non-crystalline Si<sub>3</sub>N<sub>4</sub> with 4.3 surface NH<sub>2</sub> and 4.3 surface NH per square nanometer, reaction N-H* + Mo(NtBu)2(NMe2)2 → N-Mo(NtBu)2(NMe2)* + HNMe2 (Mo(NtBu)2(NMe2)2 = bis(tert-butylimido)bis(dimethylamido)molybdenum), slab cell with a surface area of 2.33 nm²; r²SCAN+rVV10 (remark: its edge-sharing tetrahedra may be unusually reactive; one patch of a glass that a learned potential made; the slab has a lower form); d(Mo–N) of the new bond in the product 1.99 Å